Calculated properties

PBEsol ΔSCF on r²SCAN+rVV10 geometries predicts that a C atom (in C5HF6O2; bonded to 3 F and C; one of 2 alike) of reacted hexafluoroacetylacetone (enol) (split into C5HF6O2 (on Hf) and H (on O)) on hydroxylated monoclinic HfO2(001), with 7.6 bridging OH per nm² (coverage 0.95 per nm²) (remark: its lab check passed, but had no case like this; other products may be lower) has a core-level C 1s binding energy (from the vacuum level of the adsorbate-free surface, calibrated to one measured line) of 297.08 eV.